According to r2SCAN, K2BaO2 (space group P-3m1) has a ΔH$_f$ of -1.76 eV atom⁻¹.

At the r2SCAN level, the calcium palladium oxide CaPd$_2$O$_4$ (space group I4$_1$/a) shows a ΔH$_f$ of -1.32 eV atom⁻¹.

At the r2SCAN level, Ti5Mo3 (space group C2/m) shows a ΔH$_f$ of -0.07 eV atom⁻¹.

At the r2SCAN level, the Li-Ir-Ga compound Li$_2$IrGa (space group F$\bar{4}$3m) shows a ΔH$_f$ of -0.45 eV atom⁻¹.

At the r²SCAN+rVV10 level, Fe2HoGe2 (space group I4/mmm, tetragonal) shows a ΔH$_f$ of -0.49 eV atom⁻¹.

According to r²SCAN+rVV10, Ho$_4$Sb$_3$Te (space group Pm$\bar{3}$m) has a ΔH$_f$ of -1.44 eV atom⁻¹.

At the HSE06 level, Nd2Pd2O5 (space group P42/m) shows a ΔH$_f$ of -2.23 eV atom⁻¹.

At the r²SCAN+U level, NiAu$_2$GeO$_4$ (space group P2/m) shows a ΔH$_f$ of -1.08 eV atom⁻¹.

According to r2SCAN, HoFe2B2 (space group I4/mmm) has a ΔH$_f$ of -0.37 eV atom⁻¹.

At the r2SCAN level, Al$_6$C$_3$N$_2$ (space group R$\bar{3}$m) shows a ΔH$_f$ of -0.63 eV atom⁻¹.

At the r²SCAN+U level, Li2Ni3F8 (space group C2/m) shows a ΔH$_f$ of -2.54 eV atom⁻¹.

At the r2SCAN level, the copper oxide Cu$_3$O$_2$ (space group R$\bar{3}$m) shows a ΔH$_f$ of -0.49 eV atom⁻¹.